Simulation summary

At the HSE06 level, a gallium vacancy near the interface of SiO₂ with the two polar faces of GaN (0.6 Å into GaN from interface 1, Ga-polarity (0001) face of GaN touching SiO₂, 3 bonds to N and 1 to O) (remark: one site in one model; a metastable level; includes a wider rearrangement of the stack; the carrier is trapped on other atoms nearby; not converged with the cell's size; this method missed its lab check; includes rebonding) shows a vertical level above valence band of GaN (charge +2 to +3) of -0.03 eV, a relaxation energy after the vertical transition (charge +2 to +3) of 1.46 eV and a mass-weighted displacement ΔQ between the charge states (+3/+2) of 7.8 amu^½ Å.
At the HSE06 level, N substituting for O near the interface of Al₂O₃ on GaN(0001) (Ga-face (0001) GaN/amorphous Al₂O₃ interface 1, 0.8 Å on the a-Al₂O₃ side, bonded to 2 Al + 1 Ga) (remark: one site in one model; this method missed its lab check; includes rebonding) shows a vertical level above valence band of GaN (charge 0 to -1) of 3.22 eV, a relaxation energy after the vertical transition (charge 0 to -1) of 1.92 eV and a mass-weighted displacement ΔQ between the charge states (0/-1) of 7.4 amu^½ Å.